DFT results

Crystal	Space group	Case	Theory	Near-Fermi-level density of states (DOS, window half-width ≈ 0.4 eV) [states/eV per atom]
rock salt titanium(IV) carbide	-	Na atom occupying a Ti lattice site, 1 in 16	GGA-PBEsol	0.259
rhombohedral Y$_{8}$GeAs$_{4}$S$_{3}$	R$\bar{3}$m	-	v2-sregTM	0.235
ScNi2Cu4	I4/mmm	Lu substituting for Sc, 1 in 4	WC	0.665
hexagonal NbNi$_{7}$	P$\bar{6}$m2	Al atom occupying a Ni lattice site (site 3 of 3), 1 in 21	GGA-PBEsol	1.120